{"compound": "Li4PdSSe2", "space_group": "C2/m", "method": "optB86b-vdW", "mean atomic volume [A^3/atom]": 17.5}
{"compound": "HgSi2O5", "space_group": "Cmm2", "method": "r2SCANh", "formation energy [eV per atom]": -2.24}
{"compound": "Al4HfNi", "space_group": "Cmcm", "method": "DFT-PBE", "mean atomic volume [A^3/atom]": 16.0}
{"compound": "Cr4Na3O12", "space_group": "R3", "method": "DFT-r2SCAN", "magnetic moment [μ_B/atom]": 0.00}
{"compound": "Br7OsS", "space_group": "P1", "method": "r2SCAN+rVV10", "calculated minimum vertical gap between the valence and conduction bands [eV]": 0.60}
{"compound": "LiF", "space_group": "Fm-3m", "method": "a fit to the RPA's screening (on r2SCAN's bands)", "inverse screening length [Å⁻¹]": 1.51}
{"compound": "V2SCl2", "space_group": "R3m", "method": "DFT-r2SCAN", "formation energy [eV per atom]": -1.56}
{"compound": "niobium tetraiodide", "space_group": "Cmc2_1", "method": "r2SCAN+rVV10", "mean atomic volume [A^3/atom]": 36.1}
{"compound": "Ba2H5O10P3", "space_group": "P1", "method": "DFT-r2SCAN", "mean atomic volume [A^3/atom]": 13.4}
{"compound": "AgCl6CrCu2", "space_group": "R-3", "method": "DFT-PBE", "formation energy [eV per atom]": -0.71}
{"compound": "MnAg10O2", "space_group": "R-3m", "method": "DFT-r2SCAN", "site magnetic moment (max.) [Bohr magnetons]": 2.91, "magnetisation μ_0M [T]": 0.00, "absolute value of the spin polarization at E_F [%]": 0.0, "FM stabilisation energy against the most favourable competing order [meV per magnetic atom]": -42}
{"compound": "beryllium carbonate", "space_group": "C222_1", "method": "r2SCAN0", "calculated bandgap [eV]": 8.47}
{"compound": "CrFe3O6", "space_group": "Cmc2_1", "method": "r2SCAN+U", "site magnetic moment (max.) [Bohr magnetons]": 3.87, "magnetisation μ_0M [T]": 0.22, "FM stabilisation energy against the most favourable competing order [meV per magnetic atom]": -182}
{"compound": "Mn2Ni2GeAs", "space_group": "P-4m2", "method": "DFT-r2SCAN", "mean atomic volume [A^3/atom]": 14.5}
{"compound": "As2Be2KNi4", "space_group": "P4/mmm", "method": "PET-MAD, harmonic, on a structure that the potential relaxed and DFT didn't", "lowest zone-center optical phonon frequency (MLIP, imaginary shown as negative) [cm^-1]": 103, "highest Γ-point phonon frequency without LO-TO splitting (machine-learning potential) [cm^-1]": 492, "MLIP-predicted frequency of the softest cell-doubling mode (negative for an unstable mode) [cm^-1]": 31, "wavenumber of the largest imaginary mode from a machine-learned force field (written as negative, 0 if absent) [cm^-1]": 0, "highest phonon wavenumber calculated with a machine-learning force field [cm^-1]": 499, "average phonon frequency from a machine-learning interatomic potential [cm^-1]": 239}
{"compound": "Fe3Li3Mn2O8", "space_group": "P-42m", "method": "DFT-r2SCAN", "formation energy [eV per atom]": -1.89}